Computed values

We ran HSE06 on r2SCAN+rVV10 geometries on the P21/c phase of ZrO2 (coherent with the (001) plane of the polar phase at +1% biaxial strain, in its own most stable orientation) (remark: not checked against measurements) and found that its energy relative to the polar Pca21 film is -57.0 meV per formula unit.